DFT-LDA gives Mg2AgGaS4 [I-42m] a heat of formation of -1.1 eV atom⁻¹. HSE predicts that Hf3W3C4Si2 [P3m1] has a heat of formation of -0.4 eV atom⁻¹. GGA-PBEsol gives LaZn2As2 [P-3m1] a heat of formation of -0.7 eV atom⁻¹. SevenNet-l3i5 (machine-learned potential) predicts that ZrPd2O6 [P-31m] has a heat of formation of -1.3 eV atom⁻¹.